First-principles data

hexagonal CsScO2 (P6_3/mmc) | r²SCAN+rVV10 | net spin moment: 0.00 μ_B/atom
trigonal Pb2InS2Cl (P3m1) | r²SCAN+rVV10 | net spin moment: 0.00 μ_B/atom
tetragonal ScHfCuZn (P4mm) | PBEsol | net spin moment: 0.00 μ_B/atom
KTl2 (Imma) | PBE | net spin moment: 0.00 μ_B/atom
RhNbO4 (I-4m2) | vdW-DF-cx | net spin moment: 0.00 μ_B/atom
orthorhombic ScSiB3O8 (Pna2_1) | r2SCAN | net spin moment: 0.00 μ_B/atom
trigonal Sr3H4S5 (P-3m1) | r²SCAN+rVV10 | net spin moment: 0.00 μ_B/atom
orthorhombic potassium tetrathioantimonate | r²SCAN+rVV10 | net spin moment: 0.00 μ_B/atom
Ca2BrF2 (I4/mmm) | optB86b-vdW | net spin moment: 0.00 μ_B/atom
hexagonal ThAgTl (P6_3mc) | PBEsol | net spin moment: 0.00 μ_B/atom
rhombohedral RbF3 (R-3m) | r2SCAN | net spin moment: 0.00 μ_B/atom
monoclinic osmium disilicide (C2/m) | r2SCAN | net spin moment: 0.00 μ_B/atom
MoO2Br2 (Cc) | optB86b-vdW | net spin moment: 0.00 μ_B/atom
rhombohedral Bi2TeF4 (R-3m) | r2SCAN | net spin moment: 0.00 μ_B/atom
monoclinic copper ditelluride (C2/m) | r²SCAN+rVV10 | net spin moment: 0.00 μ_B/atom
monoclinic CdSn9Sb2O24 (P2) | r2SCAN | net spin moment: 0.00 μ_B/atom
orthorhombic HgSi2O4 (Imma) | r2SCAN | net spin moment: 0.00 μ_B/atom
hexagonal LiBa2Ge3 (P6/mmm) | r2SCAN | net spin moment: 0.00 μ_B/atom
Ni6SbTe2 (I4mm) | r2SCAN (remark: the magnetic order is undecided) | net spin moment: 0.00 μ_B/atom
tetragonal strontium niobium oxynitride (P4mm) | r2SCAN | net spin moment: 0.00 μ_B/atom
tetragonal SnP2O4F5 (I4/m) | r²SCAN+rVV10 | net spin moment: 0.00 μ_B/atom
skutterudite Rh2Ge3Se3 | r²SCAN+rVV10 | net spin moment: 0.00 μ_B/atom
2H-niobium(IV) selenide | r²SCAN+rVV10 (remark: the magnetic order is undecided) | net spin moment: 0.29 μ_B/atom
RbHgF3 (P21/m) | r2SCAN | net spin moment: 0.00 μ_B/atom
rhombohedral Li6CaMg2Cu (R-3m) | r2SCAN | net spin moment: 0.00 μ_B/atom
tetragonal CuNi3O4 (I4/mmm) | r2SCAN | net spin moment: 0.00 μ_B/atom
NiCN2 (P63/mmc) | r2SCAN | net spin moment: 0.00 μ_B/atom
rhombohedral Li15Cu8Al6 (R-3m) | r2SCAN | net spin moment: 0.00 μ_B/atom
δ-AuSn (P6_3/mmc) | r2SCAN | net spin moment: 0.00 μ_B/atom
cubic Ca3Bi2Ti3O12 (Ia-3d) | r2SCAN | net spin moment: 0.00 μ_B/atom
trigonal LaRuBr (P-3m1) | r²SCAN+rVV10 (remark: the magnetic order is undecided) | net spin moment: 0.14 μ_B/atom
cotunnite-type calcium dihydride (Pnma) | r2SCAN | net spin moment: 0.00 μ_B/atom